Simulation summary

hexagonal CrTaC2 (chromium tantalum carbide) (P-6, #174) | revPBE | atomic volume 10.8 A^3/atom
monoclinic GeSnO2 (Cm, #8) | DFT (PBE) | atomic volume 17.1 A^3/atom
monoclinic GeSi4C5 (Cm, #8) | DFT (PBE) | atomic volume 10.8 A^3/atom
orthorhombic CoNiPd2 intermetallic (Pmm2, #25) | DFT (PBE) | atomic volume 13.3 A^3/atom
cubic Al4AsP3 (P-43m, #215) | MACE-MPA-0 (machine-learned potential) | atomic volume 21.3 A^3/atom
HfTiV4H8 (I-4) | DFT (PBE) | atomic volume 7.9 A^3/atom
monoclinic CoGe | DFT (PBEsol) | atomic volume 12.8 A^3/atom
hexagonal SrHfSi3O9 (P-6c2, #188) | SevenNet-0 (machine-learned potential) | atomic volume 14.0 A^3/atom